SG4 run on In2Ga2Al2P3N3 in Pmm2 (remark: doubtful: it includes the strain energy of another functional's geometry) finished: energy of mixing from InGaAlN3 and InGaAlP3 in the Pmm2 structure = 202.8 meV/atom